formula; symmetry; theory; remark; energy of mixing from Ge2SSe3 and Ge2TeSe3 in the P-3m1 structure [meV/atom]
Ge4TeSSe6; P3m1; DFT-LDA; doubtful: the cell and its end members may not have kept one structure; 6.530